Formula	Symmetry	Functional	ΔHf [eV per atom]
orthorhombic Al5Ru6P	Immm	PBEsol	-0.66